Calculated properties

the reaction CpH* → (Cp)* + H* on Si-terminated tetragonal MoSi2(112)
functional: harmonic transition-state theory on rev-vdW-DF2
remark: this method missed its lab check on barriers
log₁₀ of the forward rate constant k$_{f}$ (s⁻¹) at 200 °C: 2.4
log₁₀ of the forward rate constant k$_{f}$ (s⁻¹) at 300 °C: 4.3
log₁₀ of the forward rate constant k$_{f}$ (s⁻¹) at 400 °C: 5.7
common logarithm of the reaction probability per molecule striking the surface from the gas at 300 °C: 0.0